Calculated properties

Formula; Symmetry; System; Method; Remark; Result
NiCu3(110) slab; Pmmm, No. 47; 6.2 Å film; PBE; -; "mean distance to the nearest neighbour 2.503 Å; distance between the film's outermost nuclei 4.194 Å; shortest distance between two atoms 2.458 Å"
PdNiGeSi(010) slab; P21/m, No. 11; 3.4 Å film; PBE; -; "mean distance to the nearest neighbour 2.283 Å; distance between the film's outermost nuclei 3.104 Å; shortest distance between two atoms 2.207 Å"
ScTaO4(010) slab; C2/c, No. 15; 10.8 Å film; PBE; -; "mean distance to the nearest neighbour 1.934 Å; distance between the film's outermost nuclei 10.07 Å; shortest distance between two atoms 1.872 Å"
Ga3AlAs2Bi2; Cm; (010) surface, 10.8 Å film; PBE; -; "mean distance to the nearest neighbour 2.558 Å; distance between the film's outermost nuclei 9.442 Å; shortest distance between two atoms 2.462 Å"
SiC; P-6m2; sheet, 4 layers; rev-vdW-DF2; -; "mean distance to the nearest neighbour 1.788 Å; height between the outermost atoms 10.01 Å; mean spacing of the layers 3.332 Å"
PdAuAl4; R-3m; (11-20) surface, 6.4 Å film; PBE; -; "mean distance to the nearest neighbour 2.554 Å; distance between the film's outermost nuclei 4.272 Å; shortest distance between two atoms 2.537 Å"
PaBr4(101) slab; I41/amd, No. 141; 5.9 Å film; PBEsol; -; "mean distance to the nearest neighbour 2.780 Å; distance between the film's outermost nuclei 5.117 Å; shortest distance between two atoms 2.654 Å"
NiSi; Pmmn; (001) surface, 18.7 Å film; PBEsol; -; "mean distance to the nearest neighbour 2.331 Å; distance between the film's outermost nuclei 17.23 Å; shortest distance between two atoms 2.325 Å"
IrPd(110) slab; P4/mmm, No. 123; 3.9 Å film; PBE; -; "mean distance to the nearest neighbour 2.581 Å; distance between the film's outermost nuclei 2.100 Å; shortest distance between two atoms 2.483 Å"
Li5TlIn(11-20) slab; R3m, No. 160; 11.4 Å film; LDA; -; "mean distance to the nearest neighbour 2.686 Å; distance between the film's outermost nuclei 9.379 Å; shortest distance between two atoms 2.614 Å"
NbAlMo; P3m1; (11-20) surface, 4.5 Å film; PBEsol; -; "mean distance to the nearest neighbour 2.520 Å; distance between the film's outermost nuclei 2.258 Å; shortest distance between two atoms 2.417 Å"
InGaSeTe; P3m1; sheet, 2 layers; PBE+D3(BJ); -; "mean distance to the nearest neighbour 2.643 Å; height between the outermost atoms 13.38 Å; mean spacing of the layers 8.042 Å"
NaAgClBr(11-20) slab; R3m, No. 160; 6.1 Å film; PBEsol; -; "mean distance to the nearest neighbour 2.583 Å; distance between the film's outermost nuclei 4.376 Å; shortest distance between two atoms 2.476 Å"
GeO2; P6322, No. 182; -; PBE; doubtful; "mean distance to the nearest neighbour 1.764 Å; lattice constant c 9.347 Å; mean distance from Ge to its 4 nearest neighbours 1.771 Å"
MoRu(11-20) slab; P-6m2, No. 187; 8.3 Å film; PBE; -; "mean distance to the nearest neighbour 2.593 Å; distance between the film's outermost nuclei 6.663 Å; shortest distance between two atoms 2.552 Å"
ε-TaN(10-10) slab; P-62m, No. 189; 6.0 Å film; PBE; -; "mean distance to the nearest neighbour 1.984 Å; distance between the film's outermost nuclei 4.566 Å; shortest distance between two atoms 1.925 Å"
NiSi2; Fm-3m; (110) surface, 15.2 Å film; PBEsol; -; "mean distance to the nearest neighbour 2.298 Å; distance between the film's outermost nuclei 13.35 Å; shortest distance between two atoms 2.252 Å"
NiAs-type PtSb(11-20) slab; -; 8.5 Å film; PBE; -; "mean distance to the nearest neighbour 2.691 Å; distance between the film's outermost nuclei 6.398 Å; shortest distance between two atoms 2.644 Å"
TiNbC2(10-10) slab; R-3m, No. 166; 3.6 Å film; PBEsol; -; "mean distance to the nearest neighbour 2.045 Å; distance between the film's outermost nuclei 2.277 Å; shortest distance between two atoms 2.030 Å"
SnHgSeTe; R3m; sheet, 4 layers; PBE+D3(BJ); -; "mean distance to the nearest neighbour 2.786 Å; height between the outermost atoms 29.09 Å; mean spacing of the layers 7.975 Å"
Mg2CdO3(100) slab; C2/m, No. 12; 19.8 Å film; PBEsol; -; "mean distance to the nearest neighbour 2.124 Å; distance between the film's outermost nuclei 17.76 Å; shortest distance between two atoms 2.019 Å"
AgIn(100) slab; C2/m, No. 12; 12.2 Å film; PBE; -; "mean distance to the nearest neighbour 2.970 Å; distance between the film's outermost nuclei 10.51 Å; shortest distance between two atoms 2.907 Å"
MgZnBr4; P2/m, No. 10; nanosheet, 1 layer; PBE+D3(BJ); -; "mean distance to the nearest neighbour 2.642 Å; height between the outermost atoms 3.034 Å; lattice constant a 3.779 Å; lattice constant b 6.547 Å"
pyrite-type IrTe2(001) slab; -; 9.8 Å film; PBE; -; "mean distance to the nearest neighbour 2.634 Å; distance between the film's outermost nuclei 8.284 Å; shortest distance between two atoms 2.588 Å"
AgAl4(10-11) slab; R-3m, No. 166; 5.0 Å film; PBEsol; -; "mean distance to the nearest neighbour 2.604 Å; distance between the film's outermost nuclei 4.140 Å; shortest distance between two atoms 2.554 Å"
Al2AsSb(11-20) slab; R3m, No. 160; 6.2 Å film; LDA; -; "mean distance to the nearest neighbour 2.481 Å; distance between the film's outermost nuclei 4.852 Å; shortest distance between two atoms 2.410 Å"
Pt3Ge2(100) slab; Cmcm, No. 63; 3.5 Å film; PBE; -; "mean distance to the nearest neighbour 2.402 Å; distance between the film's outermost nuclei 4.908 Å; shortest distance between two atoms 2.370 Å"
TiCrN2(110) slab; P4/mmm, No. 123; 4.2 Å film; PBE; -; "mean distance to the nearest neighbour 2.046 Å; distance between the film's outermost nuclei 2.171 Å; shortest distance between two atoms 2.000 Å"
WSeTe; P63mc, No. 186; nanosheet, 2 layers; rev-vdW-DF2; -; "mean distance to the nearest neighbour 2.615 Å; height between the outermost atoms 10.32 Å; mean spacing of the layers 6.804 Å"
Ni2AuSn(110) slab; Fm-3m, No. 225; 4.4 Å film; PBE; -; "mean distance to the nearest neighbour 2.621 Å; distance between the film's outermost nuclei 2.667 Å; shortest distance between two atoms 2.620 Å"
CuSnO2; P4mm, No. 99; nanosheet, 2 layers; PBE+D3(BJ); -; "mean distance to the nearest neighbour 2.024 Å; height between the outermost atoms 5.912 Å; mean spacing of the layers 4.359 Å"
Ta; -; (001) film, about 10 Å thick, with Au for the outermost Ta; PBE; -; "mean distance to the nearest neighbour 2.848 Å; height between the outermost atoms 8.104 Å; distance from a replaced site to the nearest atom of the rest of the film 2.842 Å"